DFT results

Sn3S3Se2Te [P1], Sb substituting for Te, 1 in 4
functional: r2SCAN+D3(BJ)
ΔE$_{sub}$: 0.93 eV

Ni2GeO4 [Fd-3m], H substituting for O, 1 in 16
functional: r2SCAN+rVV10
ΔE$_{sub}$: 3.96 eV

AgPbAsS3 [P21/c], P substituting for S (3-fold site), 1 in 12
functional: r2SCAN+rVV10
ΔE$_{sub}$: 1.74 eV

Sn$_{2}$Cu$_{2}$AgNi$_{3}$ [No. 115], gold substitutional on silver (Au$_{\mathrm{Ag}}$), 1 out of 4
functional: SCAN+rVV10
remark: doubtful: it includes the strain energy of another functional's geometry
ΔE$_{sub}$: -0.45 eV

ScIn2AlO6 [C2/m], N substituting for O (3-fold site), 1 in 24
functional: DFT (LDA)
remark: doubtful: it includes the strain energy of another functional's geometry
ΔE$_{sub}$: 4.70 eV

PdMnNb$_{2}$ [No. 123], cobalt substitutional on palladium (Co$_{\mathrm{Pd}}$), 1 out of 8
functional: BEEF-vdW
ΔE$_{sub}$: 0.90 eV

AlCuPt$_{2}$ [No. 123], gold substitutional on copper (Au$_{\mathrm{Cu}}$), 1 out of 8
functional: r2SCAN+rVV10
ΔE$_{sub}$: 0.86 eV

delafossite CuInO2 [R-3m], Pd substituting for In, 1 in 7
functional: DFT (r2SCAN)
ΔE$_{sub}$: 3.65 eV

Sc$_{4}$CaSe$_{5}$ [No. 12], hafnium substitutional on scandium (Hf$_{\mathrm{Sc}}$) (site 1 of 2), 1 out of 12
functional: DFT (PBEsol)
ΔE$_{sub}$: 1.60 eV

Pb$_{2}$SeTe [No. 6], bromine substitutional on tellurium (Br$_{\mathrm{Te}}$) (site 2 of 3), 1 out of 6
functional: BEEF-vdW
remark: doubtful: it includes the strain energy of another functional's geometry
ΔE$_{sub}$: -0.66 eV

Pd$_{5}$Ba [No. 191], copper substitutional on palladium (Cu$_{\mathrm{Pd}}$) (8-fold site), 1 out of 30
functional: DFT (PBEsol)
ΔE$_{sub}$: 0.13 eV

AlB2-type ScB$_{2}$, calcium substitutional on scandium (Ca$_{\mathrm{Sc}}$), 1 out of 8
functional: hybrid DFT (HSE06)
remark: doubtful: it includes the strain energy of another functional's geometry
ΔE$_{sub}$: 3.07 eV

AlAuY [No. 62], cadmium substitutional on gold (Cd$_{\mathrm{Au}}$), 1 out of 8
functional: hybrid DFT (HSE06)
ΔE$_{sub}$: 1.37 eV

A7 Sb, substitutional cobalt atom (Co$_{\mathrm{Sb}}$), 1 out of 32
functional: hybrid DFT (HSE06)
remark: doubtful
ΔE$_{sub}$: 1.86 eV

AgZr$_{2}$S$_{4}$ [No. 227], selenium substitutional on sulfur (Se$_{\mathrm{S}}$), 1 out of 32
functional: r2SCAN-L
remark: doubtful: it includes the strain energy of another functional's geometry
ΔE$_{sub}$: 0.48 eV

RuMoHf$_{2}$ [No. 123], gold substitutional on ruthenium (Au$_{\mathrm{Ru}}$), 1 out of 8
functional: DFT (r2SCAN)
ΔE$_{sub}$: 0.42 eV